First-principles data

formula; space group; system; theory; result
2H-SiC; P6_3mc, no. 186; Ga in an interstitial position (Ga_{i}); r2SCAN, against HSE06's band edges; depth of the defect's deepest level from the nearer band edge 1.32 eV
Hf2TcGa2; P4/mbm; (201) surface; r²SCAN; E_vac − E_F 4.5 eV